| crystal | space group | method | result |
|---|---|---|---|
| NaMn2Cr3S8 | No. 160 | r2SCAN shifted to the HSE06 gap | zero-frequency electronic refractive index 2.96; ε∞ 8.74; n(589 nm) 3.15; optical birefringence (λ → ∞) 0.156; Δn at 589 nm 0.119; direct absorption edge (α = 1 μm⁻¹) 1.27 eV |
| Ag2MgGaTe4 | No. 82 | r2SCAN+rVV10 | R at λ = 450 nm 22 %; R at λ = 550 nm 24 %; R at λ = 633 nm 19 %; R at λ = 650 nm 18 % |
| La4FeSn8 | Pmm2 | r²SCAN | mean Bader charge on lanthanum atoms 1.40 e; mean Bader charge on iron atoms -0.15 e; mean Bader charge on tin atoms -0.68 e |
| ScZr2Si2 | P4/mbm | r²SCAN | μ_0M_s 0.10 T; spin polarization at the Fermi level 13 % |
| Y2Pd5Ge3 | No. 36 | r²SCAN | mean atoms-in-molecules (AIM) basin volume for Y 14.7 Å³; mean atoms-in-molecules (AIM) basin volume for Pd 19.3 Å³; mean atoms-in-molecules (AIM) basin volume for Ge 16.7 Å³ |
| Y3Mg3Rh2Zn | No. 189 | r²SCAN | worst-axis ρ0λ 29.9 ×10⁻¹⁶ Ω m² |
| Ba3CuPtO6 | No. 15 | r2SCAN+U | mean atoms-in-molecules (AIM) basin volume for Ba 22.9 Å³; mean atoms-in-molecules (AIM) basin volume for Cu 12.0 Å³; mean atoms-in-molecules (AIM) basin volume for Pt 12.3 Å³; mean atoms-in-molecules (AIM) basin volume for O 13.3 Å³ |
| La6BiP2S3 | C2/m | r2SCAN+rVV10 | shortest La–S bond length 2.92 Å; shortest La–P bond length 2.97 Å; shortest La–Bi bond length 3.15 Å |